DFT results

- C adatom overlayer on Ni(111), 0.85 nm² cell: RPBE//rev-vdW-DF2 (remark: not checked against measurements) average formation energy per adsorbate with respect to CH$_{4}$ and H$_{2}$ gases, 1.2 adsorbates/nm² 2.03 eV, average formation energy per adsorbate with respect to CH$_{4}$ and H$_{2}$ gases, 4.7 adsorbates/nm² 2.03 eV
- an adlayer of CoCp on Co(0001), 0.85 nm² cell: r2SCAN+rVV10//rev-vdW-DF2 (remark: not checked against measurements; lies above a mixture of thinner and denser layers in rev-vdW-DF2; its magnetic state may differ from rev-vdW-DF2's) average formation energy per adsorbate at a coverage of 2.4 nm⁻², relative to bulk Co and gas-phase CH$_{4}$ and H$_{2}$ 5.88 eV
- Cp-covered Rh(211), 1.07 nm² cell: r2SCAN+rVV10//rev-vdW-DF2 (remark: not checked against measurements; the slab's lower magnetic state isn't used) average formation energy per adsorbate with respect to CH$_{4}$ and H$_{2}$ gases, 0.9 adsorbates/nm² 3.93 eV, average formation energy per adsorbate with respect to CH$_{4}$ and H$_{2}$ gases, 1.9 adsorbates/nm² 3.98 eV, average formation energy per adsorbate with respect to CH$_{4}$ and H$_{2}$ gases, 2.8 adsorbates/nm² 4.23 eV, average formation energy per adsorbate with respect to CH$_{4}$ and H$_{2}$ gases, 3.7 adsorbates/nm² 4.69 eV
- γ-TiAl(110) (Al termination) with a N(CH$_{3}$)$_{2}$ adlayer, 1.37 nm² cell: rev-vdW-DF2 (remark: not checked against measurements; the surface itself rearranges; at best metastable in rev-vdW-DF2; may be far too high, as forms that rebuild the surface were set aside) mean formation energy per adsorbate at 7.3 per nm², referenced to CH$_{4}$(g), NH$_{3}$(g) and H$_{2}$(g) 2.07 eV
- Me-amd adlayer on Cu(111), 1.41 nm² cell, Me-amd: N,N'-dimethylacetamidinate: rev-vdW-DF2 (remark: not checked against measurements) mean formation energy per adsorbate at 0.7 per nm², referenced to CH$_{4}$(g), NH$_{3}$(g) and H$_{2}$(g) 3.74 eV, mean formation energy per adsorbate at 1.4 per nm², referenced to CH$_{4}$(g), NH$_{3}$(g) and H$_{2}$(g) 3.76 eV, mean formation energy per adsorbate at 2.1 per nm², referenced to CH$_{4}$(g), NH$_{3}$(g) and H$_{2}$(g) 3.74 eV, mean formation energy per adsorbate at 2.8 per nm², referenced to CH$_{4}$(g), NH$_{3}$(g) and H$_{2}$(g) 3.76 eV, mean formation energy per adsorbate at 3.5 per nm², referenced to CH$_{4}$(g), NH$_{3}$(g) and H$_{2}$(g) 3.90 eV, mean formation energy per adsorbate at 4.3 per nm², referenced to CH$_{4}$(g), NH$_{3}$(g) and H$_{2}$(g) 4.35 eV
- adlayer of P atoms on Mo/Si-terminated t-MoSi$_{2}$(110), 1.25 nm² cell: RPBE//rev-vdW-DF2 (remark: not checked against measurements) average formation energy per adsorbate with respect to PH$_{3}$ and H$_{2}$ gases, 14.4 adsorbates/nm² -0.16 eV, average formation energy per adsorbate with respect to PH$_{3}$ and H$_{2}$ gases, 15.2 adsorbates/nm² -0.10 eV
- adlayer of Cp on Al-terminated θ-CuAl2(001), 1.46 nm² cell: RPBE//rev-vdW-DF2 (remark: not checked against measurements; the surface itself rearranges) average formation energy per adsorbate with respect to CH$_{4}$ and H$_{2}$ gases, 4.8 adsorbates/nm² 7.17 eV, average formation energy per adsorbate with respect to CH$_{4}$ and H$_{2}$ gases, 5.5 adsorbates/nm² 7.60 eV
- adlayer of MeCp on Sc/Si-terminated ScSi(010) (axes c < a < b), 1.16 nm² cell: rev-vdW-DF2 (remark: not checked against measurements) average formation energy per adsorbate with respect to CH$_{4}$ and H$_{2}$ gases, 0.9 adsorbates/nm² 4.27 eV, average formation energy per adsorbate with respect to CH$_{4}$ and H$_{2}$ gases, 1.7 adsorbates/nm² 4.24 eV, average formation energy per adsorbate with respect to CH$_{4}$ and H$_{2}$ gases, 2.6 adsorbates/nm² 4.51 eV, average formation energy per adsorbate with respect to CH$_{4}$ and H$_{2}$ gases, 3.4 adsorbates/nm² 4.87 eV, average formation energy per adsorbate with respect to CH$_{4}$ and H$_{2}$ gases, 4.3 adsorbates/nm² 5.29 eV
- an adlayer of Cp on Mo(110), 1.75 nm² cell: r2SCAN+rVV10//rev-vdW-DF2 (remark: not checked against measurements) average formation energy per adsorbate with respect to CH$_{4}$ and H$_{2}$ gases, 4.0 adsorbates/nm² 4.68 eV
- an adlayer of atomic Cl on Al/Co-terminated CoAl(110), 0.91 nm² cell: rev-vdW-DF2 (remark: not checked against measurements; the surface itself rearranges) E$_{form}$ per adsorbate (mean, 11.0 nm⁻², Cl$_{2}$(g) reference) -1.76 eV
- an adlayer of CHC on Si-terminated Mo3Si(110), 1.35 nm² cell: r2SCAN+rVV10//rev-vdW-DF2 (remark: not checked against measurements; the surface itself rearranges; at best metastable in rev-vdW-DF2; a forced packing, past saturation) average formation energy per adsorbate with respect to CH$_{4}$ and H$_{2}$ gases, 12.6 adsorbates/nm² 3.99 eV, average formation energy per adsorbate with respect to CH$_{4}$ and H$_{2}$ gases, 13.3 adsorbates/nm² 4.51 eV
- SiF on CsCl-type RuSi(110) with mixed Ru/Si termination, 0.97 nm² cell: RPBE//rev-vdW-DF2 (remark: not checked against measurements; lies above a mixture of thinner and denser layers in rev-vdW-DF2) mean formation energy per adsorbate at 6.2 per nm², referenced to HF(g), SiH$_{4}$(g) and H$_{2}$(g) -1.24 eV
- layer of Si adatoms on the (111) surface of NiSi with mixed Ni-Si termination, 1.16 nm² cell: r2SCAN+rVV10//rev-vdW-DF2 (remark: not checked against measurements) average formation energy per adsorbate with respect to SiH$_{4}$ and H$_{2}$ gases, 0.9 adsorbates/nm² -0.79 eV, average formation energy per adsorbate with respect to SiH$_{4}$ and H$_{2}$ gases, 2.6 adsorbates/nm² -0.77 eV, average formation energy per adsorbate with respect to SiH$_{4}$ and H$_{2}$ gases, 13.0 adsorbates/nm² -0.20 eV
- an adlayer of NiCp on Ni-terminated δ-Ni2Si(100) (axes b < a < c), 1.57 nm² cell: rev-vdW-DF2 (remark: not checked against measurements; lies above a mixture of thinner and denser layers in rev-vdW-DF2) average formation energy per adsorbate at a coverage of 1.9 nm⁻², relative to bulk Ni and gas-phase CH$_{4}$ and H$_{2}$ 4.47 eV, average formation energy per adsorbate at a coverage of 5.1 nm⁻², relative to bulk Ni and gas-phase CH$_{4}$ and H$_{2}$ 5.65 eV
- chlorine adatom layer on the TiN(100) surface exposing both nitrogen and titanium, 1.07 nm² cell: rev-vdW-DF2 (remark: not checked against measurements; at best metastable in rev-vdW-DF2; a forced packing, past saturation) E$_{form}$ per adsorbate (mean, 12.1 nm⁻², Cl$_{2}$(g) reference) -1.52 eV
- CH$_{2}$CHCH$_{2}$/NiSi$_{2}$(111) adlayer system with Si termination, 1.15 nm² cell: optB88-vdW//rev-vdW-DF2 (remark: not checked against measurements; the surface itself rearranges) average formation energy per adsorbate with respect to CH$_{4}$ and H$_{2}$ gases, 2.6 adsorbates/nm² 2.30 eV, average formation energy per adsorbate with respect to CH$_{4}$ and H$_{2}$ gases, 3.5 adsorbates/nm² 2.34 eV, average formation energy per adsorbate with respect to CH$_{4}$ and H$_{2}$ gases, 4.3 adsorbates/nm² 2.42 eV, average formation energy per adsorbate with respect to CH$_{4}$ and H$_{2}$ gases, 5.2 adsorbates/nm² 2.49 eV